Simulation summary

Calculations on the coherent (111) twin boundary in cubic aluminium antimonide in F-43m (ortho-twin) with r²SCAN with an RPA correction (remark: not checked against measurements) yield a fault energy of 12.8 mJ/m².